Simulation summary

At the RPBE//r2SCAN+rVV10 level, the removal of one surface atom as SiCl4(g) on β-Si3N4(10-10) with 4.5 NH2 and 4.5 NH per nm², after adsorbing 6.0 HCl per nm² (1.32 nm² cell) (remark: not checked against measurements; an upper bound) shows a removal energy at the easiest site found, with any ligands taken from the surface of 1.62 eV.